According to rev-vdW-DF2, the CH3NC(CH3)(O)NCH3* fragmentation step giving CH3NC(CH3)O* + CH3N* on an Cu(111) slab has a C-N distance in the transition state (breaking bond) of 2.00 Å, a magnitude of the transition state's imaginary frequency (rigid slab) of 418 cm-1, a net Bader charge on the adsorbate in the transition state of -1.19 e and a zero-point correction to the forward barrier of -0.06 eV.